DFT results

At the r2SCAN+rVV10 level, a vacuum-separated ZrO₂ (100) slab containing 6 cation planes and constructed from the nonpolar orthorhombic structure (space group Pbcn) (indexed on a 5.0 × 5.6 × 5.2 Å cell, in-plane lattice relaxed, with areas as cut, bare) (remark: not checked against measurements; the Pbcn crystal isn't quite a minimum; the film left that phase as it relaxed, and what it became depends on the search) shows an ε_min (in-plane principal, vs. bulk, tensile > 0) of -5.26 %, a major principal in-plane strain referenced to the bulk lattice, tension positive of 0.48 % and an energy lowering from in-plane lattice relaxation of 88.1 meV per cation.